DFT results

- YCoGa (Pnma), (001) surface, ending in Y over Ga: r2SCAN tensile surface stress averaged over directions 1.6 N/m
- MAB phase Mn2AlB2, (110) slab, outermost layer half a layer of Al, subsurface B: r2SCAN tensile surface stress averaged over directions 2.5 N/m
- La6 P2 Se3 Si1 (C2/m), (001) slab, outermost layer half a layer of Si, subsurface La: r2SCAN+rVV10 tensile surface stress averaged over directions 0.6 N/m
- Cs1 Er1 S4 Si1 (P212121), (001) slab, outermost layer Cs, subsurface S: r2SCAN+rVV10 tensile surface stress averaged over directions 0.1 N/m
- RhSn2 (I4/mcm), (110) surface, ending in half a plane of Sn over Sn: r2SCAN tensile surface stress averaged over directions 1.8 N/m
- As3 Sb1 Sn2 Zn2 (C2), (001) slab, outermost layer half a layer of Sb, subsurface Zn: r2SCAN+rVV10 tensile surface stress averaged over directions 1.3 N/m
- Ho2AlSi2 (Immm), (001) surface, ending in Ho over AlSi2: r2SCAN tensile surface stress averaged over directions 1.5 N/m
- Hg3 Li1 (P63/mmc), (10-10) slab, outermost layer 2 Hg, subsurface LiHg: r2SCAN tensile surface stress averaged over directions 0.2 N/m